Calculated properties

Compound; Space group; System; Method; Result; measured
NbWS5; P6_3mc, hexagonal; -; r2SCAN+rVV10; "ρ_calc 5.57 g/cm^3; decomposition energy (negative if stable) 212 meV/atom; cohesive energy 5.10 eV/atom; N(E_F) 0.34 per eV per atom"; -
ArSe2; P2, monoclinic; -; r2SCAN+rVV10; "ρ_calc 3.17 g/cm^3; decomposition energy (negative if stable) 59 meV/atom; cohesive energy 1.78 eV/atom"; -
HfP2Se7; C2/c, monoclinic; -; r2SCAN+rVV10; "ρ_calc 4.68 g/cm^3; decomposition energy (negative if stable) 26 meV/atom; cohesive energy 3.76 eV/atom"; -
Mn4Co8Ge3P; I4/mmm, tetragonal; -; r2SCAN; "ρ_calc 8.62 g/cm^3; decomposition energy (negative if stable) 22 meV/atom; cohesive energy 4.41 eV/atom; N(E_F) 0.25 per eV per atom"; -
OsSe6; C2, monoclinic; -; r2SCAN+rVV10; "ρ_calc 6.94 g/cm^3; decomposition energy (negative if stable) 51 meV/atom; cohesive energy 3.62 eV/atom"; -
FeTiSiO5; Cc, monoclinic; -; r2SCAN+U; "ρ_calc 3.84 g/cm^3; decomposition energy (negative if stable) 15 meV/atom"; -
CaBi(PO4)Cl2; P-1, triclinic; -; r2SCAN+rVV10; "ρ_calc 4.26 g/cm^3; decomposition energy (negative if stable) 62 meV/atom; cohesive energy 4.82 eV/atom"; -
CuInXeBr4; R3c; -; r2SCAN+rVV10; "ρ_calc 4.27 g/cm^3; decomposition energy (negative if stable) 54 meV/atom; cohesive energy 2.46 eV/atom"; -
Fe2TiGa; I4/mmm, tetragonal; -; r2SCAN; "ρ_calc 7.16 g/cm^3; cohesive energy 4.41 eV/atom; N(E_F) 0.631 per eV per atom"; -
ScCrS3; P6322; -; r2SCAN; "ρ_calc 3.35 g/cm^3; decomposition energy (negative if stable) 53 meV/atom; cohesive energy 4.84 eV/atom"; -
ScZn2; P63/mmc; -; r2SCAN; "ρ_calc 5.89 g/cm^3; decomposition energy (negative if stable) 18 meV/atom; cohesive energy 2.71 eV/atom; N(E_F) 0.75 per eV per atom"; -
P2S7; P2_1/c, monoclinic; -; r2SCAN+rVV10; "ρ_calc 2.16 g/cm^3; decomposition energy (negative if stable) -10 meV/atom; cohesive energy 3.35 eV/atom"; -
Mg2IrO4; Cmmm, orthorhombic; -; r2SCAN; "ρ_calc 6.53 g/cm^3; decomposition energy (negative if stable) 118 meV/atom; cohesive energy 5.12 eV/atom"; -
SrRuO5; P21/c; -; r2SCAN; "ρ_calc 4.19 g/cm^3; cohesive energy 4.70 eV/atom"; -
Ba2Fe3PdAs4; P4_2/mcm, tetragonal; -; r2SCAN; "ρ_calc 6.51 g/cm^3; decomposition energy (negative if stable) 9 meV/atom; cohesive energy 4.08 eV/atom; N(E_F) 0.24 per eV per atom"; -
ScTi4P5; P-3m1; -; r2SCAN+rVV10; "ρ_calc 4.07 g/cm^3; decomposition energy (negative if stable) 22 meV/atom; cohesive energy 5.55 eV/atom; N(E_F) 0.41 per eV per atom"; -
Mn4IrSi3N8; P-4, tetragonal; -; r2SCAN; "ρ_calc 5.80 g/cm^3; cohesive energy 5.20 eV/atom; N(E_F) 0.028 per eV per atom"; -
Pb3CdZn2O6(OH)6; Pnc2; -; r2SCAN+rVV10; "ρ_calc 7.36 g/cm^3; decomposition energy (negative if stable) 5 meV/atom; cohesive energy 3.79 eV/atom"; -
selenium(IV) oxide; Cmce, orthorhombic; -; r2SCAN+rVV10; "ρ_calc 3.52 g/cm^3; decomposition energy (negative if stable) 55 meV/atom; cohesive energy 3.50 eV/atom"; SeO2 (selenolite, P42/mbc): density 4.16 g/cm³ (calculated from X-ray cell)
Sc7Si3; P4/mmm, tetragonal; -; r2SCAN; "ρ_calc 2.99 g/cm^3; decomposition energy (negative if stable) 202 meV/atom; cohesive energy 4.67 eV/atom; N(E_F) 0.70 per eV per atom"; -
TaPd2Se4; Pmc2_1, orthorhombic; -; r2SCAN+rVV10; "ρ_calc 7.59 g/cm^3; decomposition energy (negative if stable) 52 meV/atom; cohesive energy 4.61 eV/atom"; -
AlNbO3; C2/m, monoclinic; -; r2SCAN; "ρ_calc 5.03 g/cm^3; decomposition energy (negative if stable) 61 meV/atom; cohesive energy 6.60 eV/atom"; -
PdHf2O5; C2, monoclinic; -; r2SCAN; "ρ_calc 9.55 g/cm^3; decomposition energy (negative if stable) 62 meV/atom; cohesive energy 6.81 eV/atom; N(E_F) 0.07 per eV per atom"; -
Ti6W7S26; Cm; no spin; r2SCAN+rVV10; "ρ_calc 5.49 g/cm^3; cohesive energy 5.47 eV/atom; N(E_F) 0.132 per eV per atom"; -
Ag2Hf2O5; P-1, triclinic; no spin; r2SCAN; "ρ_calc 8.06 g/cm^3; cohesive energy 6.10 eV/atom"; -
WRh3As5; P21/m; -; r2SCAN+rVV10; "ρ_calc 9.40 g/cm^3; decomposition energy (negative if stable) 113 meV/atom; cohesive energy 4.97 eV/atom; N(E_F) 0.35 per eV per atom"; -
Nb2V3Sb4; C2/m, monoclinic; -; r2SCAN; "ρ_calc 7.52 g/cm^3; decomposition energy (negative if stable) 59 meV/atom; cohesive energy 4.37 eV/atom; N(E_F) 0.46 per eV per atom"; -
MgTi2O4; R3m, rhombohedral; -; r2SCAN; "ρ_calc 4.01 g/cm^3; decomposition energy (negative if stable) 20 meV/atom; cohesive energy 6.30 eV/atom; N(E_F) 0.33 per eV per atom"; MgTi2O4 (spinel, Fd-3m): density 4.05 g/cm³ (pycnometry)
copper oxysulfate; C2/m, monoclinic; -; r2SCAN+U; "ρ_calc 4.16 g/cm^3; decomposition energy (negative if stable) 10 meV/atom"; density 4.171 g/cm³ (dolerophanite, 298 K, X-ray diffraction)
ZnNiSb2O5; P1; -; r2SCAN+U+rVV10; "ρ_calc 5.35 g/cm^3; decomposition energy (negative if stable) 108 meV/atom"; -
Nb4Cr2FeBe6; R-3m, rhombohedral; -; r2SCAN; "ρ_calc 6.13 g/cm^3; decomposition energy (negative if stable) 146 meV/atom; cohesive energy 4.68 eV/atom; N(E_F) 0.66 per eV per atom"; -
CaSi2P2O2; Fdd2, orthorhombic; -; r2SCAN; "ρ_calc 2.57 g/cm^3; decomposition energy (negative if stable) 20 meV/atom; cohesive energy 5.17 eV/atom"; -